r2SCAN ΔSCF run on Si, B_Si-Sb_Si pair, charge 0, atom: Sb with 1 B at 2.31 Å and 3 Si at 2.58 Å, part of the defect (remark: such values missed their lab check, which had only other elements; one k-point can split like atoms by about 0.3 eV) finished: ΔEB(Sb 3d) relative to Sb_Si (q = +1) = -0.38 eV, Sb 3d initial-state CLS vs. Sb_Si (q = +1) = -0.40 eV, final-state contribution to the Sb 3d core-level shift relative to Sb on the Si site in charge state +1 = 0.02 eV